Simulation summary

According to r2SCAN+SOC, the monoclinic Pd$_{2}$Au$_{3}$CuSn$_{6}$ (1 1 0) surface (space group C2/m, monoclinic) (slab thickness = 12.3 Å) (remark: doubtful: it includes the strain energy of another functional's geometry) has a surface energy of 0.88 J/m².
According to MEAM (force field), the orthorhombic Cr$_{3}$Co (0 0 1) surface (space group Cmcm, orthorhombic) (slab thickness = 4.0 Å) has a surface energy of 1.91 J/m².
At the SevenNet-0 (machine-learned potential) level, the NaCl-type RuH (1 1 0) surface (slab thickness = 11.2 Å) shows a surface energy of -0.02 J/m².
According to DFT-PBEsol, the hexagonal Sc$_{2}$ZrAl$_{6}$ (10-10) surface (space group P6/mmm, hexagonal) (slab thickness = 19.9 Å) has a surface energy of 1.40 J/m².
According to DFT-PBEsol, the hexagonal Zr$_{2}$NiAsP (11-20) surface (space group P6$_{3}$/mmc, hexagonal) (slab thickness = 5.7 Å) has a surface energy of 2.02 J/m².
According to DFT (r2SCAN), the (100) surface of UIr2Si2 (space group P4/nmm) (4.1 Å film) (remark: not the ground state; doubtful) has a surface energy of 1.77 J/m².
At the rMS-RPBEl level, the tetragonal Ti$_{3}$FeRh$_{2}$ (1 1 0) surface (space group P4/mmm, tetragonal) (slab thickness = 6.2 Å) (remark: doubtful: it includes the strain energy of another functional's geometry) shows a surface energy of 2.21 J/m².
At the DFT-PBEsol level, the rhombohedral Ca$_{4}$N$_{2}$ClI (11-20) surface (space group R-3m, rhombohedral) (slab thickness = 7.4 Å) shows a surface energy of 0.77 J/m².